A neutral Ta vacancy in ZrTaN (space group P4/nmm) (Ta-rich) was studied in r2SCAN, where its E_f (unrelaxed) equals 3.84 eV and its total magnetic moment change ΔM equals 0.0 μ_B.

Within r2SCAN, the point defect Vac_Sr^0 in Sr3CuIrO6 (space group C2/c) (8f site at (0.19, 0.42, 0.38), Sr-rich conditions) is found to have an E_f (unrelaxed) of 6.95 eV and a total magnetic moment change ΔM of 0.0 μ_B.

Within r2SCAN+rVV10, the point defect Vac_S^0 in NbS3-I (2i site at (0.02, 0.62, 0.81), S-rich conditions) is found to have an E_f (unrelaxed) of 1.38 eV and a total magnetic moment change ΔM of 0.0 μ_B.

Within r2SCAN, the point defect Vac_O^0 in CaIrO3 (space group Pnma) (O-rich growth conditions, 4c site at fractional coordinates (0.46, 0.25, 0.61)) is found to have an E_f (unrelaxed) of 3.93 eV and a total magnetic moment change ΔM of 0.1 μ_B.

Within r2SCAN, a neutral Ge vacancy in Sc5Ge3 (space group P63/mcm) (Ge-rich) is found to have an E_f (unrelaxed) of 3.76 eV.

Within r2SCAN, the point defect Vac_Mg^0 in EuMgH4 (space group Cmc21) (Mg-rich) is found to have an E_f (unrelaxed) of 2.45 eV and a total magnetic moment change ΔM of -2 μ_B.

A neutral Ti vacancy in TiRhAs (space group Pnma) (Ti-rich) was studied in r2SCAN, where its E_f (unrelaxed) equals 2.93 eV and its total magnetic moment change ΔM equals 0.0 μ_B.

A neutral Cu vacancy in Ti4Cu2O (space group Fd-3m) (Cu-rich) was studied in r2SCAN, where its E_f (unrelaxed) equals 1.85 eV and its total magnetic moment change ΔM equals 0.2 μ_B.

The point defect Vac_Te^0 in ordered Mg0.5Cd0.5Te (space group Pmc21) (Wyckoff position 2a at (0, 0.16, 0.63), Te-rich limit) was studied in r2SCAN+rVV10, where its E_f (unrelaxed) equals 4.09 eV and its total magnetic moment change ΔM equals 0.0 μ_B.

A neutral O vacancy in α-SnO (space group P4/nmm) (O-rich) was studied in r2SCAN+rVV10, where its E_f (unrelaxed) equals 4.35 eV and its total magnetic moment change ΔM equals 0.0 μ_B.

The point defect Vac_O^0 in fluor-topaz (Al2SiO4F2) (O-rich growth conditions, 4c site at fractional coordinates (0.03, 0.25, 0.3)) was studied in r2SCAN, where its E_f (unrelaxed) equals 7.20 eV and its total magnetic moment change ΔM equals 0.0 μ_B.

Within r2SCAN, the point defect Vac_Al^0 in Ta3Al2C (space group P4132) (Al-rich) is found to have an E_f (unrelaxed) of 2.99 eV and a total magnetic moment change ΔM of 0.0 μ_B.

The point defect Vac_Ni^0 in tau-boride Ni20AlB14 (48h site at (0, 0.17, 0.17), Ni-rich conditions) was studied in r2SCAN, where its E_f (unrelaxed) equals 1.54 eV and its total magnetic moment change ΔM equals 0.0 μ_B.

Within r2SCAN, the point defect Vac_Ni^0 in eta-Ti3NiAl2N (Ni-rich) is found to have an E_f (unrelaxed) of 3.39 eV and a total magnetic moment change ΔM of 0.0 μ_B.

The point defect Vac_Al^0 in AlZr3N2 (space group P63/mmc) (Al-rich) was studied in r2SCAN, where its E_f (unrelaxed) equals 3.37 eV and its total magnetic moment change ΔM equals 0.0 μ_B.

The point defect Vac_Zn^0 in YZn12 (space group I4/mmm) (8f site at (0.25, 0.25, 0.25), Zn-rich conditions) was studied in r2SCAN, where its E_f (unrelaxed) equals 1.00 eV.

Within r2SCAN, the point defect Vac_Sr^0 in Sr3ScRhO6 (space group R-3c) (Sr-rich) is found to have an E_f (unrelaxed) of 7.88 eV.

A neutral Sc vacancy in ScIr3B2 (space group P6/mmm) (Sc-rich) was studied in r2SCAN (remark: Another defect let the crystal relax to a form that is 3 meV per atom lower, so the crystal may be unstable, though in a metal so small a gain may come from the sampling of k-points), where its E_f (unrelaxed) equals 3.56 eV and its total magnetic moment change ΔM equals 1.7 μ_B.

The point defect Vac_Si^0 in A15 Nb3Si (space group Pm-3n) (Si-rich) was studied in r2SCAN (remark: ends as Nb on Si's site beside a vacancy of Nb), where its E_f (unrelaxed) equals 4.85 eV and its total magnetic moment change ΔM equals 0.0 μ_B.

Within r2SCAN, the point defect Vac_Si^0 in cementite-type Pd3Si (Si-rich) is found to have an E_f (unrelaxed) of 3.20 eV and a total magnetic moment change ΔM of 0.0 μ_B.

Within r2SCAN, the point defect Vac_Zr^0 in ZrAg2 (space group I4/mmm) (Zr-rich) (remark: Another defect let the crystal relax to a form that is 6 meV per atom lower, so the crystal may be unstable, though in a metal so small a gain may come from the sampling of k-points) is found to have an E_f (unrelaxed) of 1.58 eV and a total magnetic moment change ΔM of 1.1 μ_B.

The point defect Vac_Zr^0 in Zr4NiP (space group P4/mcc) (Zr-rich) was studied in r2SCAN, where its E_f (unrelaxed) equals 3.51 eV and its total magnetic moment change ΔM equals 0.0 μ_B.

The point defect Vac_La^0 in La2Hf2O7 (space group P21) (Wyckoff position 2a at (0.23, 0.45, 0.41), La-rich limit) was studied in r2SCAN, where its E_f (unrelaxed) equals 15.28 eV and its total magnetic moment change ΔM equals 1 μ_B.

Within r2SCAN, the point defect Vac_Pd^0 in Pd4S (space group P-421c) (Pd-rich) is found to have an E_f (unrelaxed) of 0.76 eV and a total magnetic moment change ΔM of 0.0 μ_B.

A neutral Ba vacancy in Ba4HfO6 (space group R-3c) (site 6a at 0 0 0.25, Ba-rich) was studied in r2SCAN, where its E_f (unrelaxed) equals 7.83 eV.

A neutral Pd vacancy in Pd3Ga7 (space group Im-3m) (Pd-rich) was studied in r2SCAN, where its E_f (unrelaxed) equals 2.37 eV and its total magnetic moment change ΔM equals 0.0 μ_B.

Within r2SCAN, a neutral Zn vacancy in Zn2SiO4-III (space group Pnma) (Zn-rich) is found to have an E_f (unrelaxed) of 7.63 eV and a total magnetic moment change ΔM of 2 μ_B.

Within r2SCAN, the point defect Vac_O^0 in La2ScTaO7 (space group Imma) (under O-rich conditions, 16j site with fractional coordinates 0.19, 0.04, 0.62) is found to have an E_f (unrelaxed) of 7.00 eV and a total magnetic moment change ΔM of 0.0 μ_B.

Within r2SCAN, the point defect Vac_O^0 in Cu3InO6 (space group Cmmm) (Wyckoff position 8p (0.19, 0.13, 0), O-rich conditions) is found to have an E_f (unrelaxed) of 1.87 eV and a total magnetic moment change ΔM of 0.0 μ_B.

Within r2SCAN, the point defect Vac_Sb^0 in arsenopyrite-type RuSbTe (Sb-rich) is found to have an E_f (unrelaxed) of 3.75 eV and a total magnetic moment change ΔM of 0.9 μ_B.

Within r2SCAN, the point defect Vac_Ru^0 in Y3RuSi3 (space group C2/m) (Ru-rich) is found to have an E_f (unrelaxed) of 2.76 eV.

The point defect Vac_Mg^0 in corundum-type Mg4Nb2O9 (Wyckoff position 4d (1/3, 2/3, 0.31), Mg-rich conditions) was studied in r2SCAN, where its E_f (unrelaxed) equals 10.07 eV and its total magnetic moment change ΔM equals 2 μ_B.